Simulation summary

We ran HSE06 on a B interstitial defect in α-CaF2 and found that its dNN(B–F) at q = +3 is 1.38 angstrom, its dNN(B–F) at q = +1 is 1.44 angstrom, its dNN(B–F) at q = 0 is 1.44 angstrom, its dNN(B–F) at q = -1 is 1.47 angstrom and its dNN(B–Ca) at q = -3 is 2.30 angstrom.
We ran HSE06 on a B atom occupying an Al lattice site in alpha-AlF3 and found that its dNN(B–F) at q = -1 is 1.46 angstrom and its boron displacement from the lattice site in the -1 charge state is 0.58 angstrom.